Simulation summary

compound	system	method	remark	result
a free-standing (110) film of 6 cation layers cut from rutile (P42/mnm) TiO2	2×1 cell, bare, doped with 1 N for O and 1 F for O per 38 Å² cell, dopants in the outermost cation layer	r²SCAN on r²SCAN+rVV10 geometries	not checked against measurements	energy of solution of N from HF and NH3, releasing H2O 1.151 eV per N; E_vac offset change vs. undoped film (dopant-side face − far face) -0.29 eV
a free-standing (111) film of 6 cation layers cut from polar orthorhombic (Pca21) Hf0.5Zr0.5O2	polar axis c, Hf and Zr in alternate planes, with 1 × (OH⁻ added on the positive face and H⁺ added on the negative face), doped with 2 N for O and 1 O vacancy per 45 Å² cell, dopants in the outermost cation layer at the polarization's positive face	r²SCAN on r²SCAN+rVV10 geometries	not checked against measurements; includes a lasting rearrangement of the host	energy of solution of nitrogen from NH3, releasing H2O 2.130 eV per N